Simulation summary

Calculations on inverse Heusler CoMn2Si with MACE-MPA-0 (machine-learned potential) yield a V/N of 11 A^3/atom.
With DFT (PBEsol), we obtain for rhombohedral AsCdPTi (space group R3m) a V/N of 24 A^3/atom.
Calculations on InGaSb2 (space group P3m1) with DFT (LDA) yield a V/N of 30 A^3/atom.
Calculations on tetragonal CdMnO3 (space group I4/mcm) with PET-OMat-S (machine-learned potential) yield a V/N of 11 A^3/atom.
With DFT (PBE), we obtain for monoclinic GeNiPt3Si3 (space group Pm) a V/N of 15 A^3/atom.
With DFT (PBE), we obtain for hexagonal AlCo2Cu (space group P-6m2) a V/N of 12 A^3/atom.
With r2SCAN+rVV10, we obtain for trigonal BiGaGe2S5 (space group P3m1) a V/N of 22 A^3/atom.
Calculations on SnSiO4 (space group Cmmm) with PBE+D3 yield a V/N of 10 A^3/atom.
Calculations on rhombohedral HgPbSeTe (space group R3m) with PBE+D3(BJ) yield a V/N of 35 A^3/atom.
With SevenNet-l3i5 (machine-learned potential), we obtain for monoclinic ReS4Zn (space group P2/m) a V/N of 17 A^3/atom.
With PET-OMAD-S+D3(BJ) (machine-learned potential), we obtain for monoclinic BiSbSe2Te (space group C2/m) (-2% uniaxial strain parallel to [001]) a V/N of 27 A^3/atom.
With DFT (PBE), we obtain for monoclinic CrSi4V (space group P2) a V/N of 12 A^3/atom.